First-principles data

B3LYP-D4/C-PCM gives the first transition state in the aqueous cleavage of the Ge-O bond of GeH2(SiH3)-OH (a cluster model of SiGe) by acid hydrolysis with H3O⁺ (3 further explicit waters, etchant at 1 mol/L, associative path; at this point: Ge-O forms and H transfer) a Ge-O distance (bond to the leaving group) of 1.905 Å, a magnitude of the imaginary frequency of 222 cm-1, a Ge-O distance (forming bond) of 2.831 Å and an angle between the forming bond and the bond to the leaving group of 166 degrees.
B3LYP-D4/C-PCM gives the first transition state in the aqueous cleavage of the Ge-O bond of Ge(OGeH3)(OH)2-OGeH3 (a cluster model of GeO2) by H2O2 (keeping its O-O bond) (3 further explicit waters, etchant at 1 mol/L, associative path; at this point: Ge-O forms and 3 H transfers) a Ge-O distance (bond to the leaving group) of 1.809 Å, a magnitude of the imaginary frequency of 574 cm-1, a Ge-O distance (forming bond) of 1.964 Å and an angle between the forming bond and the bond to the leaving group of 89 degrees.
B3LYP-D4/C-PCM gives aqueous GeF3-OGe(OH)3 (before any attack on the bond shown by the dash) a Ge-O distance (bond to the leaving group) of 1.719 Å.
B3LYP-D4/C-PCM predicts that the solute Ge(OH)3-OGe(OH)3 in liquid H2O (before any attack on the bond shown by the dash) has a Ge-O distance (bond to the leaving group) of 1.780 Å.
B3LYP-D4/C-PCM predicts that intermediate 2 of the GeCl2(OH)-OGeH3 + OH⁻ reaction in water (Ge–O scission, cluster model of GeO2) (3 further explicit waters, etchant at 1 mol/L, associative path; at this point: adduct) has a Ge-O distance (bond to the leaving group) of 1.826 Å.
B3LYP-D4/C-PCM gives the third transition state in the aqueous cleavage of the Ge-O bond of Ge(OH)2F-OSiH3 (a cluster model of SiGe's oxide) by HF2⁻ (3 further explicit waters, etchant at 1 mol/L, associative path; at this point: H transfer) a Ge-O distance (bond to the leaving group) of 1.974 Å and a magnitude of the imaginary frequency of 537 cm-1.
ωB97X-D3(BJ) gives gaseous GeOCl⁺ (singlet, cation of: chlorooxogermanium) a Ge-O distance of 1.589 Å, a Ge-Cl distance of 2.006 Å and a Cl-Ge-O angle of 180 degrees.
B3LYP-D4/C-PCM predicts that intermediate 2 of the Ge(OH)F2-OGe(OH)3 + OH⁻ reaction in water (Ge–O scission, cluster model of GeO2) (3 further explicit waters, etchant at 1 mol/L, associative path; at this point: adduct) has a Ge-O distance (bond to the leaving group) of 1.762 Å.